First-principles data

1. Si2Cl6 adsorbed on amorphous HfO2 with 6.7 F per nm², coverage 0.84 per nm², intact: r2SCAN+rVV10 (remark: one small patch, and a learned potential made the glass; the surface is metastable, as it has a lower form; at best metastable, as a reacted form is lower in r2SCAN+rVV10) shortest adsorbate–surface Cl–Hf distance 2.91 angstrom, maximum adsorption-induced Si–Cl bond length change 0.035 angstrom, maximum change in Si–Si bond length upon adsorption 0.027 angstrom